DFT results

[HSE06@PBE] AsSbSe2Te, two-dimensional (2D) nanosheet, two monolayers stacked with a 180° twist, selenium above arsenic: calculated E_gap = 0.82 eV
[PBEsol+D3] ordered Al0.5Ga0.5As0.5Sb0.5 in Pm, no. 6, (2,2) superlattice: calculated E_gap = 0.00 eV
[GW (G0W0@PBE)] ordered GaP0.5Sb0.25As0.25 in Cm, no. 8, (1,1) superlattice: calculated E_gap = 0.85 eV
[DFT-LDA] vacancy-ordered double perovskite cesium hexachlorostannate: calculated E_gap = 2.46 eV [experimental value: band gap = 3.9 eV (vacancy-ordered double perovskite)]
[GGA-PBE] ordered Al0.25In0.25Ga0.5Sb0.25As0.75 in R3m, no. 160, (2,2) superlattice: calculated E_gap = 0.00 eV
[DFT-LDA] VCr in Pm-3m, no. 221, (1,1) superlattice: calculated E_gap = 0.00 eV
[PBE+D3(BJ)] BiSbSe2Te, two-dimensional (2D) nanosheet, two monolayers in the same orientation, selenium above tellurium: calculated E_gap = 0.56 eV
[PBE+D3] BiSbSTe2, two-dimensional (2D) nanosheet, two monolayers in the same orientation, tellurium above antimony: calculated E_gap = 0.58 eV
[HSE06@PBE] InGaSSe, sheet, two layers, parallel, Se over a hollow: calculated E_gap = 1.91 eV
[GW (G0W0@PBE)] ordered SrZr0.5Ti0.5O3 in P4/mmm, no. 123, (1,1) superlattice: calculated E_gap = 3.51 eV
[r²SCAN+D3(BJ)-ATM] NbW in Pm-3m, no. 221, (1,1) superlattice: calculated E_gap = 0.00 eV
[HSE] ordered Ba0.5Sr0.5TiO3 in P4/mmm, no. 123, (1,1) superlattice: calculated E_gap = 3.25 eV [experimental value: Ba0.5Sr0.5TiO3 (alloy, Pm-3m): optical gap = 3.96 eV (film)]